With a collision-limit estimate on PBE0-D3(BJ), we obtain for the gas-phase reaction Zn(C5Me5)2 → Zn(C5Me5) + C5Me5 (remark: not checked against measurements) an upper-bound log10 k(p→∞) at 200 °C, with k in s⁻¹ of -5.0, an upper-bound log10 k(p→∞) at 300 °C, with k in s⁻¹ of -0.7 and an upper-bound log10 k(p→∞) at 400 °C, with k in s⁻¹ of 2.3.
Calculations on the gas-phase reaction MgCp(CF3) → MgCp + CF3 with a collision-limit estimate on r2SCAN-D4//PBE0-D3(BJ) (remark: not checked against measurements) yield an upper-bound log10 k(p→∞) at 200 °C, with k in s⁻¹ of -10.6, an upper-bound log10 k(p→∞) at 300 °C, with k in s⁻¹ of -5.5 and an upper-bound log10 k(p→∞) at 400 °C, with k in s⁻¹ of -2.0.
With a collision-limit estimate on CCSD(T)//PBE0-D3(BJ), we obtain for the gas-phase reaction VHCl3 → VCl3 + H (remark: not checked against measurements; the program warned about an electronic state) an upper-bound log10 k(p→∞) at 200 °C, with k in s⁻¹ of -4.4, an upper-bound log10 k(p→∞) at 300 °C, with k in s⁻¹ of -0.9 and an upper-bound log10 k(p→∞) at 400 °C, with k in s⁻¹ of 1.7.
Calculations on the gas-phase reaction Hf(NiPr2)(OMe)3 → Hf(OMe)3 + NiPr2 with a collision-limit estimate on PBE0-D3(BJ) (remark: not checked against measurements) yield an upper-bound log10 k(p→∞) at 200 °C, with k in s⁻¹ of -18.8, an upper-bound log10 k(p→∞) at 300 °C, with k in s⁻¹ of -11.8 and an upper-bound log10 k(p→∞) at 400 °C, with k in s⁻¹ of -7.0.